[DFT (r2SCAN)] low-density amorphous structure of InGaZnO₄ at 5.24 grams per cubic centimetre, O atom (of a hydroxyl; neighbours In at 2.02 Å (which has 4 O), In at 2.12 Å (5 O); H at 0.996 Å; 1.0 Å from the defect) at interstitial H (charge +1; as a hydroxyl; nearest metals Zn at 2.4 Å, In at 2.5 Å, In at 2.7 Å, In at 2.7 Å and Zn at 3.6 Å) (remark: such values missed their lab check; a learned potential made the glass): nuclear quadrupole coupling constant C_Q of ¹⁷O = 6.94 MHz, asymmetry parameter of the nuclear quadrupole interaction = 0.31